Calculated properties

[r²SCAN molecular dynamics] (0001) surface of β-Si3N4 bearing 6.0 NH2 and 6.0 NH per nm², recoil ejection of NH2 from the surface, single 5.573 eV recoil event, entire NH2 fragment knocked perpendicularly away from the surface, initially held by 1 N–Si bond with its N atom 0.86 Å lower than the highest atom, lateral cell area 1.50 nm², 0 K: rise of the NH2 (at 6.61 fs) = 0.51 Å, rise of the NH2 (at 14.99 fs) = 1.03 Å, rise of the NH2 (at 26.63 fs) = 1.53 Å, rise of the NH2 (at 44.63 fs) = 2.03 Å, rise of the NH2 (at 67.13 fs) = 2.52 Å, rise of the NH2 (at 95.63 fs) = 3.02 Å